{"formula": "reaction Ru(CH3C(CH2)C(CH2)CH2)* → Ru* + CH3C(CH2)C(CH2)CH2* on Ru/Si-terminated CsCl-type RuSi(110)", "xc": "RPBE//rev-vdW-DF2", "remark": "this method puts whole depositions too far uphill", "reaction energy (each species adsorbed separately) [eV]": 1.49}
{"formula": "CH₃CH₂CHCH* → CH₃CHCHCH* + H* step on the Si-terminated PtSi(011) slab (axes b < a < c)", "xc": "r²SCAN+rVV10//rev-vdW-DF2", "remark": "not checked against measurements", "reaction energy (each species adsorbed separately) [eV]": -0.91}
{"formula": "β-Si3N4(0001) with 6.0 OH and 6.0 NH per nm², carrying the product of O-H* + Ru(EtCp)2 → O-Ru(EtCp)* + EtCpH", "case": "reaction Ru(EtCp)* + H2 → RuH* + EtCpH, 1.50 nm² surface unit cell", "xc": "optB88-vdW//r²SCAN+rVV10", "remark": "not checked against measurements; the slab has a lower form", "reaction energy (from the separated reactants to the adsorbed products) [eV]": 0.16, "reaction energy (from the separated reactants to the separated products, with the surface annealed) [eV]": 3.44}
{"formula": "release of N,N'-dimethylacetamidinate from adsorbed Al(Me-amd)(CH₃) as Me-amd*, leaving Al(CH₃)*, on Al/Ir-terminated IrAl(110)", "case": "Me-amd: N,N'-dimethylacetamidinate", "xc": "optB88-vdW//rev-vdW-DF2", "remark": "this method puts whole depositions too far uphill", "reaction energy (each species adsorbed separately) [eV]": 0.18}
{"formula": "bare wurtzite ZnO(10-10)", "case": "reaction SiMe3(NMe2) → SiMe3* + NMe2* (dissociative adsorption), 1.34 nm² cell", "xc": "RPBE//r²SCAN+rVV10", "remark": "not checked against measurements; a structure isn't fully relaxed; charge probably enters the slab's conduction band, so it's sensitive to the k-mesh and method", "reaction energy (from the separated reactants to the product) [eV]": 0.35}
{"formula": "otherwise clean Si(001)-(2×1) with one subsurface C atom directly below the reaction site", "case": "reaction SiH2Cl* → SiH2* + Cl* (decomposition of an adsorbed fragment; the group's Cl moves to a surface Si atom that is two bonds from its site, and its Si atom bonds to a surface Si atom that is two bonds from its site) at the two atoms of one dimer (Si-SiH2Cl and Si-Cl), surface cell area 2.36 nm²", "xc": "RPBE//r²SCAN+rVV10", "remark": "not checked against measurements", "reaction energy (to the product, at the best site found) [eV]": -1.11}
{"formula": "the reaction SiHCH2CHCH2* → CH2CHCH2* + SiH* on Si-terminated MnP-type RhSi(011) (axes b < a < c)", "xc": "rev-vdW-DF2", "remark": "not checked against measurements", "reaction energy (each species adsorbed separately) [eV]": 0.31}
{"formula": "AlH(CH₃)₂* + ScBr₃* → AlH(CH₃)₂Br* + ScBr₂* on Al₃Sc(111) (Al/Sc termination)", "xc": "optB88-vdW//rev-vdW-DF2", "remark": "this method puts whole depositions too far uphill", "reaction energy (each species adsorbed separately) [eV]": 0.80}
{"formula": "formation of cyclo[CCHCHCHCH]* and CO* from cyclo[C(CO)CHCHCHCH]* on the Rh(211) facet", "xc": "RPBE//rev-vdW-DF2", "remark": "not checked against measurements", "reaction energy (each species adsorbed separately) [eV]": -0.57}
{"formula": "otherwise clean Si0.5Ge0.5(001)-2×1, strained to the lattice of Si (−2.0%)", "case": "reaction SiHCl2* → SiCl2* + H* (decomposition of an adsorbed fragment; the group's H moves to a surface Si atom that is three or more bonds from its site, and its Si atom bonds to a surface Ge atom that is two bonds from its site) at the two atoms of one dimer (Si-SiHCl2 and Si-H), 2.36 nm² cell", "xc": "HSE06-D3(BJ)//r²SCAN+rVV10", "remark": "not checked against measurements; one random arrangement of the alloy; the reference surface relaxed to a lower form", "reaction energy [eV]": -0.43}
{"formula": "the reaction C2H5* → CH3* + CH2* on Ir(211)", "xc": "r²SCAN+rVV10//rev-vdW-DF2", "remark": "not checked against measurements", "reaction energy (each species adsorbed separately) [eV]": -0.55}
{"formula": "elementary step HCO* + * → CH* + O* on Co(0001)", "xc": "rev-vdW-DF2", "remark": "not checked against measurements", "reaction energy (each species adsorbed separately) [eV]": -0.82}